DFT results

When Zr4Cr2C3N3 (space group P4mm, #99) (ferromagnetic configuration) is calculated with DFT-PBEsol, the electronic density of states near the Fermi level (within about 0.4 eV) is 0.393 states/eV per atom, the DOS spin polarization near EF is 34.46 % and the max. atomic spin moment ms is 1.991 μ_B.
We ran LAK on V2H (space group I41/amd, #141) (biaxially strained by -3% in the (001) plane) and found that its electronic density of states near the Fermi level (within about 0.4 eV) is 0.643 states/eV per atom.
When Sr2Cu3O4Br2 (space group I4/mmm) is calculated with DFT-r2SCAN, the electronic density of states near the Fermi level (within about 0.4 eV) is 0.178 states/eV per atom, the DOS spin polarization near EF is 14.90 % and the max. atomic spin moment ms is 0.624 μ_B.
We ran LDA+U on MgGeFe4O8 (space group F-43m, #216) (without spin polarization) and found that its electronic density of states near the Fermi level (within about 0.4 eV) is 0.961 states/eV per atom.
When ordered Si0.5Sn0.5 (space group Cm, #8) (+3% biaxial strain in (001), no Poisson relaxation) is calculated with DFT-PBEsol (remark: doubtful), the electronic density of states near the Fermi level (within about 0.4 eV) is 0.444 states/eV per atom and the E(ε) − E(0) is 15.44 meV/atom.
When SrHfRu2Ge2 (space group Pmn21, #31) (uniaxial strain ∥ [010]: +1%) is calculated with DFT-PBE, the electronic density of states near the Fermi level (within about 0.4 eV) is 0.603 states/eV per atom, the E(ε) − E(0) is 0.252 meV/atom and the tension-positive uniaxial stress is 0.601 GPa.
When MgAl (space group R-3m, #166) is calculated with DFT-PBEsol, the electronic density of states near the Fermi level (within about 0.4 eV) is 0.425 states/eV per atom.
When Ni2CuSn (space group P3m1, #156) is calculated with DFT-r2SCAN, the electronic density of states near the Fermi level (within about 0.4 eV) is 0.535 states/eV per atom.
When ordered Hf0.75Zr0.25N (space group C2/c, #15) is calculated with DFT (LDA), the electronic density of states near the Fermi level (within about 0.4 eV) is 0.286 states/eV per atom.
We ran DFT-PBE on CoPtAl2 (space group P2/m, #10) and found that its electronic density of states near the Fermi level (within about 0.4 eV) is 0.427 states/eV per atom.
When Ta2NbC3 (space group C2/c, #15) is calculated with DFT-PBEsol, the electronic density of states near the Fermi level (within about 0.4 eV) is 0.337 states/eV per atom.
When NiMn (space group Amm2, #38) is calculated with DFT-PBEsol, the electronic density of states near the Fermi level (within about 0.4 eV) is 1.271 states/eV per atom and the max. atomic spin moment ms is 1.940 μ_B.